Within ωB97M-V/C-PCM//B3LYP-D4, the aqueous oxidation of the Ge-Si bond in Ge(SiH3)2(OH)-SiH3, a cluster model of SiGe, by peracetic acid with HF (1 mol dm⁻³ preassociated etchant, 3 further water molecules treated explicitly, oxidation in one elementary step) (remark: this method missed its lab check; ωB97M-V's barriers for Ge and SiGe are far above those from measured etch rates) is found to have an overall free-energy barrier ΔG‡ (25 °C, largest climb from the reactants or any earlier minimum, even an off-pathway one) of 72.9 kJ/mol and a per-bond log10 TST rate (rate in s⁻¹) for 1 M preassociated etchant at T = 25 °C of 0.0.